{"formula": "Ta₅Ti₁₆LiC₁₄O₉", "sg": "P31m", "xc": "DFT-r2SCAN", "cell volume per atom [A^3/atom]": 11.0}
{"formula": "normal spinel Al₂NiO₄", "xc": "DFT-r2SCAN", "shear modulus [GPa]": 66, "modulus of elasticity [GPa]": 180}
{"formula": "Ti₂₃NiCa₈Sr₁₆O₇₂", "sg": "P4/mmm", "xc": "DFT-HSE06", "calculated energy gap including spin-orbit interaction [eV]": 2.30}
{"formula": "Hf7ZrO16", "sg": "I-4m2", "xc": "DFT-r2SCAN", "shear modulus [GPa]": 64, "modulus of elasticity [GPa]": 174}
{"formula": "Rb2CuMgAlTe4", "sg": "C222", "xc": "DFT-HSE06", "calculated band-gap energy [eV]": 2.33}
{"formula": "LiB₆C", "sg": "Immm", "xc": "DFT-r2SCAN", "ΔEf [eV atom⁻¹]": -0.24}
{"formula": "Nb4O5", "sg": "P42/nmc", "xc": "r2SCAN+rVV10", "compression modulus [GPa]": 252}
{"formula": "Be₃B₂N₄", "sg": "P6₃mc", "xc": "DFT-r2SCAN", "volumetric mass density [g/cm³]": 3.04, "E_hull (compound itself excluded from the hull) [meV atom⁻¹]": 185, "E_coh per atom [eV atom⁻¹]": 5.88}